DFT results

At the r2SCAN level, the (311̄) surface of Cu₂GaS₃ (copper gallium sulfide) (Cc) shows a r2SCAN-calculated energy of nondissociative adsorption of H₂O of -0.94 eV.

At the r2SCAN level, D0c AlPt₃(101) surface shows a r2SCAN-calculated energy of nondissociative adsorption of H₂O of -0.62 eV.